PdPtSi2 (Pmn2_1), neutral Si-on-Pt antisite, under +1.6% of biaxial strain in the (001) plane (on the ordered crystal's own axes), 32-atom cell, from the pure elements; PBE (remark: doubtful: it includes the strain energy of another functional's geometry); formation enthalpy 3.12 eV
NbSSe3W (P3m1), neutral Se vacancy (site 1 of 3), 24-atom cell, from the pure elements; PET-OMat-S (machine-learned potential) (remark: doubtful: it includes the strain energy of another functional's geometry); formation enthalpy 3.11 eV
CdCuMg4O6 (P2/m), neutral O vacancy (site 1 of 4), 24-atom cell, from the pure elements; SevenNet-0 (machine-learned potential); formation enthalpy 3.31 eV
L12 Au3Pd, neutral Pd-on-Au antisite, 32-atom cell, Au-rich; PBEsol; formation enthalpy 0.33 eV
Co2RuTa (P4/mmm), neutral Ru-on-Ta antisite, 32-atom cell, from the pure elements; MS2 (remark: doubtful: it includes the strain energy of another functional's geometry); formation enthalpy 1.99 eV
ordered Sc0.5Al0.5N (C2/m), neutral Al vacancy, under +1% of biaxial strain in the (11-20) plane ({110} on the underlying cubic axes), 36-atom cell, from the pure elements; PET-MAD-S 1.6 (machine-learned potential); formation enthalpy 8.55 eV
Mo3NbS8 (Pmm2), neutral S vacancy (site 4 of 4), 24-atom cell, from the pure elements; PBE (remark: doubtful: it includes the strain energy of another functional's geometry); formation enthalpy 2.96 eV
CdKSb (P4/nmm), neutral Sb-on-Cd antisite, 24-atom cell, from the pure elements; LDA (remark: doubtful: it includes the strain energy of another functional's geometry); formation enthalpy 1.04 eV
LiCoAs (P4/nmm), neutral As-on-Co antisite, 24-atom cell, from the pure elements; r²SCAN; formation enthalpy 1.76 eV
NbO8Zr3 (Pmm2), neutral O vacancy (site 2 of 6), 24-atom cell, from the pure elements; PBE; formation enthalpy 5.64 eV
Al6TiW (P4/mmm), neutral Ti vacancy, 32-atom cell, from the pure elements; revTPSS (remark: doubtful: it includes the strain energy of another functional's geometry); formation enthalpy 3.08 eV
ordered Sn0.875Si0.125 (P-43m), neutral Sn vacancy (next to 1 Si and 3 Sn), 32-atom cell, Sn-rich; PBE; formation enthalpy 1.43 eV
Se2V (P-3m1), neutral Cu at an interstitial site, 24-atom cell, Se-rich; LDA (remark: doubtful: it includes the strain energy of another functional's geometry); formation enthalpy 0.71 eV
KLaTi2O6 (Amm2), neutral Ti vacancy, 40-atom cell, from the pure elements; r²SCAN+D3(BJ)-ATM (remark: doubtful: it includes the strain energy of another functional's geometry); formation enthalpy 15.83 eV
W2B (I4/mcm), neutral N interstitial, 24-atom cell, W-rich; MACE-MPA-0 (machine-learned potential); formation enthalpy 1.66 eV
NbSSe (P3m1), neutral Cu at an interstitial site, 36-atom cell, from the pure elements; MACE-MPA-0 (machine-learned potential) (remark: doubtful: it includes the strain energy of another functional's geometry); formation enthalpy -0.37 eV
BiVP2Br2 (Pm), neutral Bi-on-V antisite, 24-atom cell, from the pure elements; SevenNet-0 (machine-learned potential) (remark: doubtful: it includes the strain energy of another functional's geometry); formation enthalpy 1.23 eV
ordered Mg0.5Zn0.5O (P3m1), neutral O vacancy (next to 1 Mg and 3 Zn), 36-atom cell, from the pure elements; PBE; formation enthalpy 4.18 eV
Mg2O3Zn (Immm), neutral O vacancy (site 2 of 2), under +1.5% of biaxial strain in the (001) plane ({110} on the underlying cubic axes), 30-atom cell, from the pure elements; PBEsol; formation enthalpy 5.50 eV
Ga5AlSb6 (P3m1), neutral Al interstitial, 36-atom cell, from the pure elements; r²SCAN; formation enthalpy 2.53 eV
Ge2Pd2Sr (I4/mmm), neutral Pd vacancy, 25-atom cell, from the pure elements; LAK (remark: doubtful: it includes the strain energy of another functional's geometry); formation enthalpy 1.43 eV
InGa2Al5N8 (P-42m), neutral In-on-Al antisite (site 2 of 2), 32-atom cell, from the pure elements; LDA (remark: doubtful: it includes the strain energy of another functional's geometry); formation enthalpy 3.30 eV
cubic perovskite O3SrTi, neutral Ti vacancy, 35-atom cell, from the pure elements; PBEsol; formation enthalpy 15.44 eV
ordered Ga0.25Al0.75P0.5As0.5 (Pm), neutral As-on-P antisite (next to 3 Al and 1 Ga), 32-atom cell, from the pure elements; PBE; formation enthalpy 0.26 eV
ordered Sc0.25In0.75N (Pm-3m), neutral Sc vacancy, 32-atom cell, from the pure elements; PBEsol (remark: doubtful); formation enthalpy 8.76 eV
ordered ZnGa1.5Al0.5O4 (R-3m), neutral Al-on-Zn antisite, 28-atom cell, from the pure elements; PBEsol+D3(BJ) (remark: doubtful: it includes the strain energy of another functional's geometry); formation enthalpy -0.91 eV
Cu2ZnSnS4 (I-42m), neutral Cu vacancy, 32-atom cell, from the pure elements; PW91 (remark: doubtful: it includes the strain energy of another functional's geometry); formation enthalpy 0.59 eV
Al12W (Im-3), neutral Al vacancy, 26-atom cell, Al-rich; MACE-MPA-0 (machine-learned potential); formation enthalpy 1.31 eV
IrO3Sr (Cmcm), neutral Ir vacancy, 30-atom cell, from the pure elements; PBE; formation enthalpy 2.15 eV
B2Ru3Th (P6/mmm), neutral Ru-on-B antisite, 36-atom cell, from the pure elements; r²SCAN; formation enthalpy 4.10 eV
GeSSn2Te2 (P3m1), neutral Te-on-Sn antisite (3-fold site), 24-atom cell, from the pure elements; WC (remark: doubtful: it includes the strain energy of another functional's geometry); formation enthalpy 1.44 eV
BiRuY (F-43m), neutral Y vacancy, 24-atom cell, from the pure elements; PET-OMat-S (machine-learned potential); formation enthalpy 2.86 eV